MoH on the (111) surface of molybdenum; rev-vdW-DF2; shortest bond from adsorbate Mo to surface Mo 2.42 Å; shortest bond from adsorbate H to surface Mo 1.92 Å; Mo-H bond length within the adsorbate 1.89 Å
Mo((CH3)3CN)2(N(CH3)2)(NH2) adsorbed on Mo/N-terminated β-Mo2N(001); rev-vdW-DF2; shortest bond from adsorbate Mo to surface Mo 2.75 Å; shortest bond from adsorbate N to surface Mo 2.02 Å; C-C bond length within the adsorbate 1.54 Å; longest Mo-N bond length within the adsorbate 2.18 Å; C-N bond length within the adsorbate 1.47 Å